Computed values

Sn3Si4C3 [R3m] | DFT (LDA) | formation energy per atom: 0.6 eV per atom
CaMgTe2 [R-3m], -2.4% biaxial strain parallel to (0001) | DFT (PBEsol) | volume per atom: 28 A^3/atom